| Compound | Symmetry | Method | Result |
|---|---|---|---|
| SrHg2Ge2 | I4/mmm, tetragonal | DFT-r2SCAN | formation energy -0.28 eV per atom |
| molybdenum dichloride dioxide | Cmc21, orthorhombic | DFT-HSE06 | theoretical band gap 3.37 eV |
| TlCuHfS3 | Cmcm | DFT-r2SCAN | static permittivity behind the polarons 35.5 |
| Fe3Si | Pm-3m | r²SCAN, from the Fermi surface | mean plasma frequency 5.58 eV |